DFT results

When the (100) B2 Fe1 Mn1 surface [Pmn2₁] (8.9 Å slab) is calculated with MACE-MPA-0 (machine-learned potential), the surface formation energy is 2.77 J m⁻².
We ran MACE-MPA-0 (machine-learned potential) on the (112̄0) Co1 Fe1 surface [P6̄m2] (8.7 Å slab) and found that its surface formation energy is 2.34 J m⁻².
We ran PET-OMat-S (machine-learned potential) on the (100) O5 Ti1 W1 surface [Pmn2₁] (5.7 Å slab) and found that its surface formation energy is 0.65 J m⁻².
We ran DFT (PBE) on the (101̄0) N3 Nb1 Ta2 surface [P6̄2m] (18.0 Å slab) (remark: doubtful: it includes the strain energy of another functional's geometry) and found that its surface formation energy is 3.23 J m⁻².
We ran DFT (PBEsol) on the (112̄0) As2 Hg1 O6 surface [P3̄1m] (7.4 Å slab) (remark: doubtful: it includes the strain energy of another functional's geometry) and found that its surface formation energy is 0.80 J m⁻².
We ran PET-OMAD-S (machine-learned potential) on the (101̄0) wurtzite gallium(III) antimonide surface [P6₃mc] (3.7 Å slab) and found that its surface formation energy is 0.42 J m⁻².
We ran DFT (r2SCAN) on the (10-10) surface of Cu2InAlO4 [P-3m1] (5.3 Å film) and found that its surface formation energy is 0.75 J m⁻².
When the (111) Cu3Au-type VPt₃ surface (13.6 Å slab) is calculated with DFT (PBEsol) (remark: doubtful: it includes the strain energy of another functional's geometry), the surface formation energy is 2.06 J m⁻².
We ran rigid-ion Morse (force field) on the (100) zirconium(IV) oxide surface [Pca2₁] (5.3 Å slab) (remark: doubtful: the cells may differ in a second way, such as a distortion that only some of them made, so their differences needn't come from the stated change) and found that its surface formation energy is 2.15 J m⁻². Measurements on ZrO2 (monoclinic, P21/c) find a mean surface energy of 2.9 J/m² (surface enthalpy, hydrated surface, averaged over facets, calorimetry on nanoparticles).
We ran PET-OMat-S (machine-learned potential) on the (100) Br2 Cu1 O2 Sr2 surface [I4/mmm] (10.0 Å slab) and found that its surface formation energy is 0.84 J m⁻².
When the (111) surface of PdPt3 [Pm-3m] (6.9 Å film) is calculated with DFT (PBE), the surface formation energy is 1.55 J m⁻².
We ran vdW-DF2 on the (010) Ca1 Cd1 O8 S2 surface [Amm2] (6.9 Å slab) (remark: doubtful: it includes the strain energy of another functional's geometry) and found that its surface formation energy is 0.41 J m⁻².
We ran EAM (force field) on the (110) Al1 Cu1 Ti2 surface [Pmmm] (4.7 Å slab) and found that its surface formation energy is 1.23 J m⁻².
When the (110) zinc blende indium monophosphide surface (10.3 Å slab) is calculated with Vashishta (force field), the surface formation energy is 0.60 J m⁻². When it is measured, the surface energy is 0.86 J/m² (single crystal, (110) face, indentation bend fracture).
When the (100) Ga1 In2 P3 surface [I4̄m2] (10.1 Å slab) is calculated with PBEsol+D3(BJ) (remark: doubtful: it includes the strain energy of another functional's geometry), the surface formation energy is 1.03 J m⁻².
When the (100) perovskite barium zirconium trisulfide surface [Pnma] (3.5 Å slab) is calculated with PET-OMAD-S (machine-learned potential), the surface formation energy is 0.86 J m⁻².
When the (110) surface of Fe3CoB2 [Fmm2] (7.0 Å film) is calculated with DFT (r2SCAN) (remark: doubtful: it includes the strain energy of another functional's geometry), the surface formation energy is 2.59 J m⁻².
We ran optB88-vdW on the (11-20) surface of alpha-GeTe [R3m] (10.4 Å film) (remark: doubtful: it includes the strain energy of another functional's geometry) and found that its surface formation energy is 0.45 J m⁻².
We ran RPBE on the (001) NaCl-type stannous selenide surface (9.0 Å slab) and found that its surface formation energy is 0.20 J m⁻².
When the (110) surface of Ti2AgIn [P4mm] (4.6 Å film) is calculated with DFT-LDA, the surface formation energy is 1.39 J m⁻².
When the (001) titanium(IV) oxide-II surface (9.8 Å slab) is calculated with SevenNet-0 (machine-learned potential), the surface formation energy is 0.89 J m⁻². In the lab, TiO2 (rutile, P42/mnm) shows a mean surface energy of 2.2 J/m² (calorimetry).
When the (112̄0) Al1 Ga1 N1 P1 surface [P3m1] (3.5 Å slab) is calculated with MS2 (remark: doubtful: it includes the strain energy of another functional's geometry), the surface formation energy is 0.41 J m⁻².
When the (001) surface of K [Im-3m] (5.2 Å film) is calculated with PET-MAD-S 1.6 (machine-learned potential), the surface formation energy is 0.14 J m⁻². As measured, K (Im-3m) has a mean surface energy of 0.12 J/m².
When the (10-10) surface of WSiC2 [P63mc] (8.1 Å film) is calculated with PET-MAD-S 1.6 (machine-learned potential), the surface formation energy is 1.94 J m⁻².
We ran DFT (PBEsol) on the (112̄0) C5 Ge1 surface [P3m1] (5.5 Å slab) and found that its surface formation energy is -1.10 J m⁻².
When the (111) surface of Co3Mn [Pm-3m] (7.9 Å film) is calculated with DFT (PBEsol) (remark: doubtful), the surface formation energy is 2.86 J m⁻².
When the (110) Cl3 H1 Rb4 surface [P4/mmm] (12.9 Å slab) is calculated with DFT (PBE) (remark: doubtful: it includes the strain energy of another functional's geometry), the surface formation energy is 0.09 J m⁻².
When the (110) tetragonal germanium disulphide surface [I4̄2d] (7.9 Å slab) is calculated with PET-OMAD-S (machine-learned potential), the surface formation energy is 0.57 J m⁻².
We ran SevenNet-0 (machine-learned potential) on the (101̄0) α-calcium digermanide surface (10.4 Å slab) and found that its surface formation energy is 0.64 J m⁻².
When the (010) surface of In2GaAsSb2 [Imm2] (5.7 Å film) is calculated with DFT (r2SCAN), the surface formation energy is 0.30 J m⁻².
We ran PBE+D3 on the (0001) phenacite-type trigermanium tetranitride surface (6.2 Å slab) and found that its surface formation energy is 2.04 J m⁻².
We ran DFT (r2SCAN) on the (110) surface of TiCoNiAl [P4mm] (8.3 Å film) (remark: doubtful: it includes the strain energy of another functional's geometry) and found that its surface formation energy is 1.70 J m⁻².